Within r2SCAN, Mo2Se3Te (space group P3m1) (+1% biaxial strain in the (0001) plane) is found to have a mh* (harmonic average over directions) of 0.965 m₀.

Bi2FeAlO6 (space group R3) was studied in PBEsol (remark: not the ground state; doubtful), where its mh* (harmonic average over directions) equals 4.629 m₀.